DFT results

Within PET-MAD-S 1.6 (machine-learned potential), the Nb-V-W compound Nb$_3$VW$_3$ [Cm] is found to have an energy of mixing from V4W3 and Nb4W3 in the R-3m structure of 24.48 meV/atom. Within r²SCAN, NbV7W6 [Pm] (remark: doubtful: it includes the strain energy of another functional's geometry) is found to have an energy of mixing from V4W3 and Nb4W3 in the R-3m structure of 14.20 meV/atom.